Computed values

Ni8Sn [I4/mmm, No. 139] / r2SCAN meta-GGA / magnetic moment per atom 0.5 Bohr magnetons per atom
FrAmS2 [R-3m, No. 166] / r²SCAN+rVV10 / magnetic moment per atom 1.5 Bohr magnetons per atom
Ni5Rh2Pd2 [P-1] / r2SCAN meta-GGA / magnetic moment per atom 0.8 Bohr magnetons per atom
MnGaGe [P4/nmm, No. 129] / r2SCAN meta-GGA / magnetic moment per atom 0.0 Bohr magnetons per atom; vs experiment: saturation moment per atom 0.553 μB (Cu2Sb type)
RbNiSbF6 [P3, No. 143] / r²SCAN+U / magnetic moment per atom 0.2 Bohr magnetons per atom
Lu-123 (Ba2LuCu3O7) / r2SCAN meta-GGA / magnetic moment per atom 0.0 Bohr magnetons per atom
Ta2Ni3Al [P63/mmc] / r2SCAN meta-GGA / magnetic moment per atom 0.4 Bohr magnetons per atom
FePd2Ag [R-3m, No. 166] / r2SCAN meta-GGA / magnetic moment per atom 0.9 Bohr magnetons per atom
K3ReCl7 [Cm, No. 8] / r²SCAN+rVV10 / magnetic moment per atom 0.0 Bohr magnetons per atom
CdPuF5 [C2/c] / r2SCAN meta-GGA / magnetic moment per atom 0.7 Bohr magnetons per atom
Sc8PtCu2 [C2/m, No. 12] / r2SCAN meta-GGA / magnetic moment per atom 0.0 Bohr magnetons per atom
LuWO4 [P2/c, No. 13] / r²SCAN+U / magnetic moment per atom 0.0 Bohr magnetons per atom
CoSe (cobalt(II) selenide) [Pmmn, No. 59] / r²SCAN+rVV10 / magnetic moment per atom 0.0 Bohr magnetons per atom
CsKF3 [P21/m, No. 11] / r2SCAN meta-GGA / magnetic moment per atom 0.2 Bohr magnetons per atom
LaCrF6 [Fm-3m, No. 225] / r²SCAN+U / magnetic moment per atom 0.0 Bohr magnetons per atom
Bi2NiRhO8 [P2/m] / r²SCAN+U / magnetic moment per atom 0.0 Bohr magnetons per atom
C20H32CoN10O8 [P-1, No. 2] / r²SCAN+rVV10 / magnetic moment per atom 0.0 Bohr magnetons per atom
Th3PuO8 [R-3m] / r²SCAN+U / magnetic moment per atom 0.3 Bohr magnetons per atom
KAmHfZrO6 [Cm, No. 8] / r2SCAN meta-GGA / magnetic moment per atom 0.6 Bohr magnetons per atom
Rb2PuHfTe4 [P2/m] / r²SCAN+rVV10 / magnetic moment per atom 0.0 Bohr magnetons per atom
Ce8FeS17 [C2/m, No. 12] / r2SCAN meta-GGA / magnetic moment per atom 0.0 Bohr magnetons per atom
CaYbInSe4 [Pnma, No. 62] / r²SCAN+rVV10 / magnetic moment per atom 0.0 Bohr magnetons per atom
Sr2ScMoO6 [C2/m, No. 12] / r²SCAN+U / magnetic moment per atom 0.0 Bohr magnetons per atom
HfFe4As2 [P42/mnm, No. 136] / r2SCAN meta-GGA / magnetic moment per atom 1.4 Bohr magnetons per atom
La2AuSn2 [C2/m, No. 12] / r2SCAN meta-GGA / magnetic moment per atom 0.2 Bohr magnetons per atom
Ba2PdAmO6 [Fm-3m, No. 225] / r2SCAN meta-GGA / magnetic moment per atom 0.5 Bohr magnetons per atom
Ti6Rh5Zn [C2/m] / r2SCAN meta-GGA / magnetic moment per atom 0.0 Bohr magnetons per atom
CaScFe2Si2C [Cm, No. 8] / r2SCAN meta-GGA / magnetic moment per atom 0.0 Bohr magnetons per atom
K3Cu2VCl9 [P-3m1, No. 164] / r²SCAN+U / magnetic moment per atom 0.2 Bohr magnetons per atom
NH4CuPO4·H2O [P21/c, No. 14] / r²SCAN+U+rVV10 / magnetic moment per atom 0.0 Bohr magnetons per atom
CaEu2Al2Ge4 [C2/m] / r2SCAN meta-GGA / magnetic moment per atom 1.6 Bohr magnetons per atom
Ba3AcMn2O8 [Amm2, No. 38] / r²SCAN+U / magnetic moment per atom 0.5 Bohr magnetons per atom